Compound; Symmetry; Case; Theory; Remark; Result
perovskite NaFeF3(100) surface; -; 5.7 Å film; HISS; doubtful: the result may have an error that comes from the set-up or the analysis; largest atomic spin magnetic moment 3.505 μ_B
Na3BrI2; I4/mmm, No. 139; -; DFT (PBEsol); -; average volume per atom 30.7 Å3/atom